First-principles data

LAK gives LaIrSiC in P4/nmm an average volume per atom of 17.7 A^3/atom.